First-principles data

HSE06 hybrid DFT gives a neutral vacancy on the W sublattice in hexagonal WTa2N3 in P-6m2, no. 187 (24-atom cell, from the pure elements) (remark: doubtful: it includes the strain energy of another functional's geometry) a defect formation enthalpy ΔHf of -0.37 eV. optB88-vdW predicts that a neutral vacancy on the Zr sublattice (site 2 of 2) in trigonal Zr2Hf3S9Se in P3m1, no. 156 (45-atom cell, from the pure elements) (remark: doubtful: it includes the strain energy of another functional's geometry) has a defect formation enthalpy ΔHf of 7.50 eV. HSE06 hybrid DFT predicts that a neutral vacancy on the Ni sublattice in orthorhombic NiMnGe (24-atom cell, from the pure elements) (remark: doubtful: it includes the strain energy of another functional's geometry) has a defect formation enthalpy ΔHf of 1.13 eV. r2SCAN+D3(BJ)-ATM predicts that a neutral vacancy on the S sublattice (site 2 of 3) in a sheet of Bi5SbS3Te6 (30-atom cell, from the pure elements) (remark: doubtful: it includes the strain energy of another functional's geometry) has a defect formation enthalpy ΔHf of 1.60 eV. r2SCAN+SOC predicts that a neutral La vacancy in La2AgBi in P4/mmm (32-atom cell, from the pure elements) (remark: doubtful: it includes the strain energy of another functional's geometry) has a defect formation enthalpy ΔHf of 1.39 eV. r2SCAN meta-GGA predicts that a neutral W-on-Mo antisite (site 1 of 4) in W3Mo5 in P4mm (32-atom cell, W-rich) has a defect formation enthalpy ΔHf of 0.00 eV. DFT (PBEsol) gives a neutral vacancy on the Cu sublattice (site 1 of 4) in orthorhombic InCu6Si in Pmm2, no. 25 (32-atom cell, from the pure elements) a defect formation enthalpy ΔHf of 0.82 eV. DFT (PBEsol) gives a neutral vacancy on the S sublattice (site 1 of 6) in trigonal ZnHgCd4S6 in P3m1, no. 156 (36-atom cell, from the pure elements) a defect formation enthalpy ΔHf of 2.81 eV. DFT (PBEsol) predicts that a neutral K self-interstitial in monoclinic YKRb2F6 (40-atom cell, from the pure elements) has a defect formation enthalpy ΔHf of 2.09 eV. rVV10 gives a neutral vacancy on the W sublattice (next to 1 S and 5 Se) in monoclinic W2Ta2S3Se5 in Pm, no. 6 (24-atom cell, from the pure elements) a defect formation enthalpy ΔHf of 3.93 eV. HSE06 hybrid DFT gives a neutral vacancy on the In sublattice (site 2 of 6) in trigonal In6N5As in P3m1, no. 156 (36-atom cell, from the pure elements) (remark: doubtful: it includes the strain energy of another functional's geometry) a defect formation enthalpy ΔHf of -0.02 eV. LAK gives a neutral Pd vacancy (8-fold site) in LaPd2Al4Si in P4/nmm (32-atom cell, from the pure elements) (remark: doubtful: it includes the strain energy of another functional's geometry) a defect formation enthalpy ΔHf of 2.85 eV.